Simulation summary

Compound & Space group & Case & Method & Remark & Result & measured \\
\hline
indium chloride (InCl) & - & free-standing 2D crystal, constrained to the InBr lattice & GGA-PBE & - & direction-averaged hole mass m$_{h}$ (harmonic mean) 0.701 m_e & - \\
PbFCl-type CaFCl & - & (100) plane strained biaxially by +2.4% & r2SCAN meta-GGA & doubtful & direction-averaged hole mass m$_{h}$ (harmonic mean) 1.953 m_e & - \\
ferroelectric orthorhombic HfO$_{2}$ & - & under 10 GPa & GGA-PBEsol & - & direction-averaged hole mass m$_{h}$ (harmonic mean) 1.931 m_e & - \\
barium zirconium titanium oxide (Ba$_{2}$ZrTiO$_{6}$) & Fm-3m, cubic & - & DFT-LDA & doubtful & direction-averaged hole mass m$_{h}$ (harmonic mean) 1.175 m_e & - \\
lead tin titanium oxide (Pb$_{3}$SnTi$_{2}$O$_{9}$) & Pmm2, orthorhombic & (010) plane strained biaxially by +3.6% & GGA-PBE & - & direction-averaged hole mass m$_{h}$ (harmonic mean) 0.779 m_e; strain energy E$_{s}$ 10.53 meV per atom; mean in-plane normal stress in the tension-positive convention 3.268 GPa & - \\
Mg$_{3}$Zn$_{5}$S$_{4}$Se$_{4}$ & Pm, monoclinic & - & PBE+D3 & - & direction-averaged hole mass m$_{h}$ (harmonic mean) 0.396 m_e & - \\
Zr3N2O3 & Cmc21 & - & GGA-PBE & doubtful & direction-averaged hole mass m$_{h}$ (harmonic mean) 1.836 m_e & - \\
cadmium zinc niobium sulfide (CdZnNb$_{2}$S$_{7}$) & C2, monoclinic & (001) plane strained biaxially by +1.5% & GGA-PBEsol & - & direction-averaged hole mass m$_{h}$ (harmonic mean) 0.504 m_e; strain energy E$_{s}$ 1.230 meV per atom; mean in-plane normal stress in the tension-positive convention 0.697 GPa & - \\
beryllium zinc sulfide (BeZnS$_{2}$) & R3m, rhombohedral & (0001) plane strained biaxially by +1% & PBE+U & - & direction-averaged hole mass m$_{h}$ (harmonic mean) 0.484 m_e; strain energy E$_{s}$ 1.596 meV per atom; mean in-plane normal stress in the tension-positive convention 1.623 GPa & - \\
KO4I & I41/a & - & GGA-PBEsol & doubtful & direction-averaged hole mass m$_{h}$ (harmonic mean) 6.756 m_e & - \\
ordered Sc$_{0.5}$Al$_{0.5}$N & P4/mmm, tetragonal & - & r2SCAN meta-GGA & - & direction-averaged hole mass m$_{h}$ (harmonic mean) 0.322 m_e & - \\
8H-SiC & P63mc & -0.8% biaxial strain in the (10-10) plane & GFN1-xTB (tight binding) & - & direction-averaged hole mass m$_{h}$ (harmonic mean) 0.940 m_e & unstrained SiC (4H, P63mc): hole mass 1 m_e (300 K) \\
barium strontium titanium oxide (BaSrTi$_{2}$O$_{6}$) & Cm, monoclinic & applied [100]–[010] shear of +5.4% & GGA-PBE & doubtful & direction-averaged hole mass m$_{h}$ (harmonic mean) 1.276 m_e & - \\
YAlBN$_{3}$ & P3m1, trigonal & - & r2SCAN+rVV10 & - & direction-averaged hole mass m$_{h}$ (harmonic mean) 0.920 m_e & - \\
barium hafnium lead oxide (Ba$_{2}$HfPbO$_{6}$) & P4/mmm, tetragonal & (001) plane strained biaxially by -0.75% & GGA-PBEsol & doubtful & direction-averaged hole mass m$_{h}$ (harmonic mean) 0.561 m_e & - \\
tetragonal ZrO$_{2}$ & - & - & mBJ & doubtful & direction-averaged hole mass m$_{h}$ (harmonic mean) 1.566 m_e & - \\
NiPSe3 & R3 & +0.75% biaxial strain in the (0001) plane & rev-vdW-DF2 & doubtful: the gap is so narrow that the bands may be inverted & direction-averaged hole mass m$_{h}$ (harmonic mean) 0.833 m_e & - \\
Cd$_{3}$Bi$_{2}$S$_{2}$Cl$_{8}$ & C2/m, monoclinic & - & r2SCAN+D3(BJ) & - & direction-averaged hole mass m$_{h}$ (harmonic mean) 1.785 m_e & - \\
Li8PbO6 & R-3 & at 2.5 GPa & LAK & - & direction-averaged hole mass m$_{h}$ (harmonic mean) 1.657 m_e & - \\
MgAl2HfO6 & P-3m1 & - & r2SCAN meta-GGA & doubtful & direction-averaged hole mass m$_{h}$ (harmonic mean) 2.029 m_e & - \\
ordered Cd$_{0.25}$Zn$_{0.75}$Te & P3m1, trigonal & under biaxial strain of +2.4% in the (0001) plane, other dimensions fixed & DFT-LDA & - & direction-averaged hole mass m$_{h}$ (harmonic mean) 0.178 m_e & - \\
ZrGeO4 & Pmmn & - & GGA-PBE & - & direction-averaged hole mass m$_{h}$ (harmonic mean) 1.794 m_e & - \\
Ga2YBN4 & P3m1 & - & r2SCAN+rVV10 & - & direction-averaged hole mass m$_{h}$ (harmonic mean) 1.528 m_e & - \\
BaCaLuAsO$_{6}$ & P4$_{2}$/mmc, tetragonal & - & GGA-PBE & doubtful & direction-averaged hole mass m$_{h}$ (harmonic mean) 1.295 m_e & - \\
anti-Ruddlesden–Popper Ba$_{4}$As$_{2}$O & - & (100) plane strained biaxially by +0.8% & PBEsol+D3 & - & direction-averaged hole mass m$_{h}$ (harmonic mean) 0.268 m_e; strain energy E$_{s}$ 1.328 meV per atom; mean in-plane normal stress in the tension-positive convention 0.804 GPa & - \\
Al$_{3}$AsSb$_{2}$ & P3m1, trigonal & - & r2SCAN meta-GGA & - & direction-averaged hole mass m$_{h}$ (harmonic mean) 0.219 m_e & - \\
tin magnesium oxide (SnMgO$_{2}$) & P4mm, tetragonal & - & SCAN & doubtful & direction-averaged hole mass m$_{h}$ (harmonic mean) 1.611 m_e & - \\
ordered Sn$_{0.5}$Si$_{0.5}$O$_{2}$ & P2$_{1}$, monoclinic & [100] axis strained uniaxially by +3.6% & AM05 & - & direction-averaged hole mass m$_{h}$ (harmonic mean) 4.563 m_e & - \\
Sc$_{4}$InB$_{2}$N$_{7}$ & Cm, monoclinic & (001) plane strained biaxially by -0.5% & GGA-PBE & - & direction-averaged hole mass m$_{h}$ (harmonic mean) 0.609 m_e; strain energy E$_{s}$ 0.506 meV per atom; mean in-plane normal stress in the tension-positive convention -1.199 GPa & - \\
rubidium copper titanium nitride (RbCuTiN$_{2}$) & P-4m2, tetragonal & [100] axis strained uniaxially by -3% & GGA-PBE & - & direction-averaged hole mass m$_{h}$ (harmonic mean) 1.315 m_e & - \\
LaScO3 & P3m1 & - & GGA-PBEsol & - & direction-averaged hole mass m$_{h}$ (harmonic mean) 1.838 m_e & - \\
Te$_{2}$Ta$_{2}$S$_{9}$ & Fdd2, orthorhombic & - & r2SCAN meta-GGA & - & direction-averaged hole mass m$_{h}$ (harmonic mean) 1.065 m_e & - \\